| formula | space group | system | theory | computed E_g [eV] |
|---|---|---|---|---|
| (010) CdCoF₄ surface | Cmmm | 6.9 Å film | RPBE | 0.5 |